Simulation summary

formula  space group  theory  volume per atom [A^3/atom]
TiMgS3  P4mm, no. 99  r²SCAN+D3(BJ)  24.4